crystal, symmetry, case, functional, result
ordered ZrS0.5Se1.25Te0.25, #156, -, r2SCAN+D3(BJ), density of states within about 0.4 eV of the Fermi level 0.167 states/eV per atom
GeSi12C3, #1, "neutral missing Si atom (v_{Si}) (site 4 of 12), supercell of 32 atoms", DFT (LDA), density of states within about 0.4 eV of the Fermi level 0.181 states/eV per atom
delta3-MoN, -, "substitutional Ge impurity at the Mo site (Ge_{Mo}) (site 1 of 2), substituted fraction x = 1/16", DFT-HSE06, density of states within about 0.4 eV of the Fermi level 0.325 states/eV per atom
Ag4Pt2Cu3, #42, -, DFT-PBEsol, density of states within about 0.4 eV of the Fermi level 0.366 states/eV per atom; energy of mixing from Pt5Ag4 and Cu5Ag4 in the I4/mmm structure -38.64 meV/atom
Ti5O9, P-1, "In substituting for Ti (site 1 of 6), 1 in 10", DFT-r2SCAN, density of states within about 0.4 eV of the Fermi level 0.337 states/eV per atom; spin polarisation near the Fermi level 60.14 %; net spin moment of the cell 3 μB; largest spin moment on one atom 0.431 μB
spinel VMg2O4, -, "substitutional Cr impurity at the vanadium site (Cr_{V}), substituted fraction x = 1/4", DFT-HSE06, density of states within about 0.4 eV of the Fermi level 0.000 states/eV per atom; net spin moment of the cell 5 μB; largest spin moment on one atom 1.710 μB
SnCuAg2S4, #82, -, AM05, density of states within about 0.4 eV of the Fermi level 0.566 states/eV per atom
In3Te4, #166, "substitutional Ga impurity at the In site (Ga_{In}) (site 1 of 2), substituted fraction x = 1/12", HSE06+D3(BJ), density of states within about 0.4 eV of the Fermi level 0.184 states/eV per atom
CrZnSnSe4, #74, "substitutional In impurity at the Sn site (In_{Sn}), substituted fraction x = 1/4", r2SCAN+rVV10, density of states within about 0.4 eV of the Fermi level 0.280 states/eV per atom; spin polarisation near the Fermi level 35.80 %; net spin moment of the cell 11.77 μB; largest spin moment on one atom 3.159 μB
PbCuAsF, P4/nmm, -, MS-PBEl, density of states within about 0.4 eV of the Fermi level 0.321 states/eV per atom
TaW5Mo2, I4/mmm, -, LAK, density of states within about 0.4 eV of the Fermi level 0.377 states/eV per atom
HfTi2Ag2S6, #162, "neutral missing S atom (v_{S}), supercell of 33 atoms", DFT-r2SCAN, density of states within about 0.4 eV of the Fermi level 0.540 states/eV per atom
BaYB12, Fm-3m, "neutral Y vacancy, 56-atom cell", DFT-PBEsol, density of states within about 0.4 eV of the Fermi level 0.058 states/eV per atom
CuO, #131, "substitutional Si impurity at the O site (Si_{O}), substituted fraction x = 1/16", DFT-PBEsol, density of states within about 0.4 eV of the Fermi level 0.513 states/eV per atom
Ga4Cu4Ca3, #217, "substitutional Zn impurity at the Cu site (Zn_{Cu}), substituted fraction x = 1/16", r2SCAN+SOC, density of states within about 0.4 eV of the Fermi level 0.406 states/eV per atom
MnV3Zn2O8, #12, "neutral missing vanadium atom (Va_{V}) (site 1 of 2), supercell of 28 atoms", DFT-PBEsol, density of states within about 0.4 eV of the Fermi level 0.520 states/eV per atom; spin polarisation near the Fermi level -31.13 %; net spin moment of the cell 1.656 μB; largest spin moment on one atom 2.408 μB